First-principles data

r2SCAN meta-GGA predicts that Zn8S5Se2Te (space group P3m1, no. 156) (+1.5% (0001) biaxial strain, out-of-plane dimension fixed) has an onset of the high-absorption region (α ≥ 10/μm) of 3.410 eV, a R at 589 nm of 21.02 %, a refractive index n (λ = 589 nm) of 2.692, a k (589 nm) of 0.049, a refractive index n (λ = 193 nm) of 2.228 and a k (193 nm) of 2.176.

DFT (PBEsol) gives InGa4AlAs6 (space group Pmm2, no. 25) (lattice fixed to that of InGa4AlP6) an onset of the high-absorption region (α ≥ 10/μm) of 2.236 eV, a R at 589 nm of 37.80 %, a refractive index n (λ = 589 nm) of 4.162, a k (589 nm) of 0.346, a refractive index n (λ = 193 nm) of 1.266 and a k (193 nm) of 2.873.

HSE06 hybrid DFT gives Li6Pb4TaNbN8 (space group C2, no. 5) (lattice fixed to that of Li6Ba4TaNbN8) an onset of the high-absorption region (α ≥ 10/μm) of 2.555 eV, a R at 589 nm of 29.06 %, a refractive index n (λ = 589 nm) of 3.338, a k (589 nm) of 0.023, a refractive index n (λ = 193 nm) of 1.938 and a k (193 nm) of 2.341.

DFT (PBEsol) gives MgRuO4 (space group I4_1/amd, no. 141) an onset of the high-absorption region (α ≥ 10/μm) of 0.647 eV, a R at 589 nm of 19.19 %, a refractive index n (λ = 589 nm) of 2.487, a k (589 nm) of 0.388, a refractive index n (λ = 193 nm) of 1.658 and a k (193 nm) of 1.256.